Calculated properties

La2Ir2Zn3 [C2/m]
functional: r2SCAN
ε2^inter(3 eV): 14
ε2^inter(5 eV): 8.3